Computed values

Task: estimate the LAK ΔSCF on r2SCAN geometries result for an O atom (neighbours Ga at 1.84 Å (which has 4 O), Zn at 2.01 Å (4 O), Zn at 2.08 Å (4 O), Zn at 2.10 Å (4 O); 2.9 Å from the defect) at interstitial H (charge -1; as H on metal; nearest metals Zn at 1.6 Å, In at 1.9 Å, Zn at 2.9 Å, In at 3.1 Å and Ga at 3.2 Å) in amorphous InGaZnO4 (cooled at 270 K/ps) (remark: not checked against measurements; a learned potential made the glass; usually not the lowest form at this charge; without the cell's charged background, about 0.2 eV higher per unit of positive charge).
Answer: ΔBE(O 1s) relative to the O mean in the defect-free film 0.29 eV